{"formula": "CrPtO2", "sg": "C2/m", "xc": "AM05", "net magnetic moment [μB/atom]": 0.00}
{"formula": "ScSb5O12", "sg": "R-3m", "xc": "MACE-MPA-0 (machine-learned potential)", "volume [Å³/atom]": 13.8}